First-principles data

EAM (force field) gives the (100) surface of Au5Ag2Cu (I4/mmm) (4.0 Å film) a surface energy of 1.13 J/m².

MS0 predicts that the monoclinic tantalum iridium oxide TaIrO4 (1 0 0) surface (C2/m) (5.9 Å thick layer) has an electron affinity of 5.21 eV.